Al2Ge3N4 (P21/m) | r2SCAN | volume 13 Å³ per atom